DFT results

Calculations on an O interstitial adjacent to an O interstitial (O$_{\mathrm{i}}$–O$_{\mathrm{i}}$) in monoclinic zirconium oxide (charge +1, spin 1/2, about C1 symmetry, nucleus: Zr with 8 O at 2.05 to 2.83 Å, 2.83 Å from the atom with the most spin) with HSE (remark: the isotropic part is numerically unsure by about 3 MHz; the isotropic part lacks core polarization) yield a ⁹¹Zr principal hyperfine coupling constant of smallest magnitude of -1.85 MHz, an intermediate-magnitude principal value of the ⁹¹Zr hyperfine tensor of -2.76 MHz and a largest-magnitude principal value of the ⁹¹Zr hyperfine tensor of -9.57 MHz.